First-principles data

Calculations on a surface Ir atom (bonded to 9 Ir, and to O of the adsorbate; 0.1 Å above the adsorbate-free surface's top heavy atom) beside intact adsorbed EtCOOH on pristine Ir(111) (coverage 0.98 per nm²) with RPBE ΔSCF on r²SCAN+rVV10 geometries (remark: its lab check passed, but had no case like this) yield an E_B(Ir 4f7/2) (E_F = 0, calibrated to one experimental line) of 60.70 eV and a ΔBE(Ir 4f7/2) vs. the substrate peak of -0.11 eV.